Computed values

r²SCAN+rVV10 gives an isolated Mo adatom at the B-type step (triangular microfacet) on Ir(111) (remark: this method missed its lab check on metal adatoms; the program warned about an electronic state) an adatom binding energy at the foot of the step, relative to the free atom (negative if bound) of -5.899 eV.

RPBE gives one Al adatom at the A step of Cu(111), the step with a square microfacet (remark: the same calculation in r2SCAN+rVV10 missed its lab check on metal adatoms) an adatom binding energy at the foot of the step, relative to the free atom (negative if bound) of -3.426 eV.

RPBE gives a single Rh adatom at an A step (with a square microfacet), with Ni in every second site of its edge, of Rh(111) (remark: the same calculation in r2SCAN+rVV10 missed its lab check on metal adatoms; the slab's magnetism may be an artefact; the added element's arrangement is assumed) an adatom binding energy at the foot of the step, relative to the free atom (negative if bound) of -4.636 eV.

DFT-PBEsol gives one Cu adatom at the A step of Pt(111), the step with a square microfacet (remark: the same calculation in r2SCAN+rVV10 missed its lab check on metal adatoms) an adatom binding energy at the foot of the step, relative to the free atom (negative if bound) of -4.355 eV.

DFT-PBEsol predicts that a single Al adatom at an A-type step on Al(111) with Co in every other edge site (remark: the same calculation in r2SCAN+rVV10 missed its lab check on metal adatoms; the adatom is metastable, as it's lower once it enters or rearranges the surface; the clean slab's structure differs between functionals; the added element's arrangement is assumed) has an adatom binding energy at the foot of the step, relative to the free atom (negative if bound) of -3.416 eV.

r²SCAN+rVV10 gives one Al adatom at the A step of Ru(0001), the step with a square microfacet (remark: this method missed its lab check on metal adatoms; the slab's magnetism may be an artefact) an adatom binding energy at the foot of the step, relative to the free atom (negative if bound) of -5.610 eV.

r²SCAN+rVV10 predicts that a single Mo adatom at a close-packed step, with Ru in every second site of its edge, of Mo(110) (remark: this method missed its lab check on metal adatoms; the slab's magnetism may be an artefact; the added element's arrangement is assumed) has an adatom binding energy at the foot of the step, relative to the free atom (negative if bound) of -5.343 eV.

RPBE predicts that one Ag adatom at the A step of Co(0001), the step with a square microfacet (remark: the same calculation in r2SCAN+rVV10 missed its lab check on metal adatoms) has an adatom binding energy at the foot of the step, relative to the free atom (negative if bound) of -2.276 eV.